Simulation summary

| Crystal | Symmetry | System | Method | Formation energy from the elements [eV/atom] |
|---|---|---|---|---|
| RbCuS | No. 63 | non-spin-polarized | r2SCAN | -0.88 |